r2SCAN run on RuPtNi2Al4 (P4/mmm) finished: lattice parameter a = 4.170 Å, lattice constant c = 5.845 Å
rVV10 run on anorpiment (arsenious sulfide), Pb atom occupying an As lattice site (site 1 of 4), site fraction 1/16 finished: lattice parameter a = 5.924 Å, cell length b = 8.787 Å, lattice constant c = 10.27 Å, mean dopant-site bond length (CN = 3) = 2.746 Å, volume change per atom = 0.679 %
r2SCAN run on Ba2LaRuO6 (R-3, No. 148), F atom occupying an O lattice site, site fraction 1/18 (remark: not the ground state) finished: lattice parameter a = 6.063 Å, lattice constant c = 14.81 Å, mean nearest-neighbor distance dNN of the dopant site = 2.169 Å, volume change per atom = 0.552 %
r2SCAN run on dicalcium cuprate (Ca2CuO3) (Immm, No. 71), H atom occupying an O lattice site (next to 1 Cu), 3.7% H-doped finished: lattice parameter a = 3.244 Å, cell length b = 3.806 Å, lattice constant c = 12.09 Å, mean nearest-neighbor distance dNN of the dopant site = 1.708 Å, volume change per atom = 0.410 %
PBEsol run on RuTlTeO6 (P312, No. 149) finished: lattice parameter a = 5.256 Å, lattice constant c = 5.094 Å, ρ_calc = 7.208 g/cm3, average nearest-neighbor distance = 2.020 Å, shortest interatomic distance = 1.961 Å
HSE06 run on LiAuS2 (C2/m, No. 12) (remark: doubtful: two programs disagree under PBEsol) finished: lattice parameter a = 7.640 Å, shortest interatomic distance = 2.352 Å
r2SCAN run on Mg6CdZnS8 (P4/mmm) finished: lattice parameter a = 5.236 Å, lattice constant c = 10.42 Å
HSE06 run on MgSnFeF6 (C2, No. 5) finished: lattice parameter a = 5.308 Å, cell length b = 9.542 Å, lattice constant c = 5.129 Å, ρ_calc = 4.000 g/cm3, average nearest-neighbor distance = 2.023 Å, lattice angle β of the conventional cell = 90.58 degrees
r2SCAN run on Y2Co3Ge (R-3m, No. 166) finished: lattice parameter a = 5.246 Å, lattice constant c = 11.68 Å
r2SCAN run on Ti2PtPdGa2 (P-6m2, No. 187), Hg atom occupying a Ga lattice site (next to 3 Pd, 2 Pt and 6 Ti), 12.5% Hg-doped finished: lattice parameter a = 4.419 Å, lattice constant c = 5.449 Å, mean dopant-site bond length (CN = 11) = 2.819 Å, volume change per atom = 1.320 %
r2SCAN run on barium cobalt tantalate (Ba3CoTa2O9) (P-3m1, No. 164), Sn atom occupying a Ta lattice site, site fraction 1/4 finished: lattice parameter a = 5.765 Å, lattice constant c = 7.095 Å, mean dopant-site bond length (CN = 6) = 2.071 Å, volume change per atom = -0.455 %
r2SCAN run on Pt2ZnGa2 (P4/mbm, No. 127) finished: lattice parameter a = 6.959 Å, lattice constant c = 3.224 Å, ρ_calc = 12.65 g/cm3, average nearest-neighbor distance = 2.563 Å, shortest interatomic distance = 2.545 Å